{"compound": "NiPd3Sb8", "space_group": "R-3", "method": "SevenNet-0 (machine-learned potential)", "atomic volume [Å^3/atom]": 23}
{"compound": "Cs2LuAgF6", "space_group": "Fm-3m", "method": "DFT (PBEsol)", "ΔH_f [eV atom⁻¹]": -2.9}
{"compound": "HfS2Br2", "system": "two-dimensional structure", "method": "DFT (PBEsol)", "E_vac − E_CBM [eV]": 4.3}
{"compound": "Al2Ir2Fe2MnTi", "space_group": "P-4m2", "method": "DFT (PBEsol)", "DOS within ~0.4 eV of E_F [states/eV per atom]": 0.499, "spin polarization ratio near the Fermi energy [%]": 76.17, "maximum spin magnetic moment on a single atom [μ_B]": 2.750}
{"compound": "AgRh2Si", "space_group": "P4/mmm", "system": "(110) slab, d_slab = 6.1 Å", "method": "MACE-MPA-0 (machine-learned potential)", "specific surface energy [J/m2]": 1.5}
{"compound": "CaSrNCl", "space_group": "R3m", "system": "(11-20) slab, d_slab = 3.7 Å", "method": "HSE06 hybrid DFT", "theoretical smallest valence-to-conduction band gap at the same k-point [eV]": 1.672}
{"compound": "PdZn5", "space_group": "P-62m", "method": "r²SCAN+SOC", "DOS within ~0.4 eV of E_F [states/eV per atom]": 0.239}
{"compound": "Na2UO4", "space_group": "Pbam", "system": "(100) surface, 8.5 Å film", "method": "DFT (PBEsol)", "theoretical E_gap [eV]": 1.6}